[DFT-HSE06] Bi2Ca5O2 [Imma]: calculated E_gap = 1.63 eV
[DFT-r2SCAN] PdSiTi [Pnma], (112) surface: surface energy per unit area = 2.03 J m-2
[r2SCAN+rVV10] AuRhS2 [P6_3/mmc]: lowest antisite pair formation energy = 4.00 eV
[r2SCAN+rVV10] Al6BeLi4N4O8Si [Pmn2_1]: formation energy from the elements = -2.47 eV atom⁻¹
[DFT-r2SCAN] orthorhombic-I hafnia [Pbca], (211) surface: valence band maximum below the vacuum level = 7.05 eV
[DFT-r2SCAN] LaMg2Ni9 [R-3m], (01-18) surface: surface energy per unit area = 1.79 J m-2
[DFT-r2SCAN] B30BiHgSc5Zr11 [P3m1]: calculated E_gap = 0.00 eV
[DFT-r2SCAN] Ni2In2O7 [Fd-3m], (331) surface, no spin (remark: may be polar): surface energy per unit area = 1.68 J m-2
[DFT-PBEsol] Zn3Ge5Re4O6N10 [R3m], (10-14) surface (remark: may be polar): surface energy per unit area = 1.72 J m-2
[r2SCAN+rVV10] B4Li3N4 [Immm], (101) surface: work function φ = 2.57 eV
[DFT-HSE06] AgBr3GaH2Si3 [C2/m]: calculated smallest valence-to-conduction band separation at the same k-point = 2.21 eV
[r2SCAN+rVV10] Ga4KRh6Te2 [P4/mmm]: formation energy from the elements = -0.67 eV atom⁻¹
[DFT-r2SCAN] CScTa [R-3m]: D_calc = 8.62 g/cm3, E_hull (compound itself excluded from the hull) = 118 meV atom⁻¹, cohesive energy Ec = 7.06 eV atom⁻¹, DOS at the Fermi level = 0.57 per eV per atom
[DFT-r2SCAN] chalcopyrite BeSiAs2 [I-42d], (101) surface: surface energy per unit area = 1.07 J m-2
[DFT-r2SCAN] Be3MgS6Zn2 [Pna2_1]: tensile modulus = 111 GPa
[DFT-r2SCAN] LiBiO3 [Pnna], (010) surface (remark: may be polar): surface energy per unit area = 1.28 J m-2
[DFT-r2SCAN] ClLa2S6SrTa [P2_1], (10-1) surface: valence band maximum below the vacuum level = 5.22 eV
[DFT-r2SCAN] B4Pd7 [P2_1/c]: formation energy from the elements = -0.22 eV atom⁻¹
[DFT-r2SCAN] molybdenum(VI) oxide (MoO3) [P6_3/m], (10-10) surface, on: anion: H adsorption energy at an anion site = -0.48 eV
[r2SCANh] Ag48PbS23 [Amm2]: average volume per atom = 20.9 Å³/atom
[HSE06, as a correction to r2SCAN] LaHfTaO6 [Pna21], (210) surface, against: SiC (remark: about 0.6 eV more on a face of like energy): ionization energy (HSE06) = 7.14 eV, E_vac − EC (HSE06) = 1.38 eV
[DFT-PBEsol] Si13Ta20 [C2/c]: average volume per atom = 15.6 Å³/atom
[r2SCAN+D4] AuBi5Pt3Te3 [P3m1]: shear elastic modulus = 20 GPa, tensile modulus = 52 GPa
[rev-vdW-DF2] BiSn5Se6 [P-1], (100) surface: surface energy per unit area = 0.26 J m-2